Calculated properties

1. ordered Ge₀.₇₅Si₀.₂₅O₂ [No. 71], (130) slab: r2SCAN specific surface energy 1.44 J/m²
2. Ga₁₁MgNb₃O₂₄ [No. 8]: r2SCAN E_form -2.31 eV atom⁻¹